First-principles data

When a B atom occupying a Si lattice site (B(Si)) in Cs2CoSiO4 in #36 (substitution level 1/4) is calculated with DFT-HSE06, the theoretical HOMO-LUMO gap is 1.625 eV, the total spin moment per cell is 13 μB and the largest on-site spin moment is 2.974 μB.
We ran r2SCAN+SOC on an Al atom occupying a Si lattice site (Al(Si)) in Ta2RuSi2 in #12 (substitution level 1/12) and found that its theoretical HOMO-LUMO gap is 0.000 eV.